Crystal	Method	d_reactant(La-N), leaving ligand [Å]	Total Wiberg-Mayer bond index to the leaving ligand	Reciprocal of the compliance constant of the bond that breaks [N/m]	Atoms-in-molecules (AIM) charge on the leaving ligand in the reactant [e]	Vertical bond dissociation energy, electronic energy only [kJ mol⁻¹]
gas-phase reaction LaCp3(NH3) → LaCp3 + NH3	PBE0-D3(BJ)	2.686	0.35	56	0.05	85
gas-phase reaction LaCl2(NMe2) → LaCl2 + NMe2	PBE0-D3(BJ)	2.192	1.12	224	-0.56	372
gas-phase reaction LaCp2(NiPr2) → LaCp2 + NiPr2	PBE0-D3(BJ)	2.293	0.90	169	-0.65	360
the gas-phase reaction LaCl2(NHMe) → LaCl2 + NHMe	PBE0-D3(BJ)	2.198	1.15	225	-0.59	393
the gas-phase reaction LaCl2(NH2) → LaCl2 + NH2	PBE0-D3(BJ)	2.211	1.17	223	-0.62	422
the gas-phase reaction LaCp2(NHMe) → LaCp2 + NHMe	PBE0-D3(BJ)	2.260	1.07	185	-0.64	361